When a Pb-on-Mg substitution in B1 magnesium oxide (charge 0, atom: Pb with 6 O at 2.33 to 2.34 Å, part of the defect) is calculated with HSE06 ΔSCF on r2SCAN geometries (remark: such values missed their lab check, which had only other elements; the frozen core may make Pb's shifts too large), the Pb 4f XPS chemical shift vs. Pb on the Mg site (q = +2) is -2.63 eV.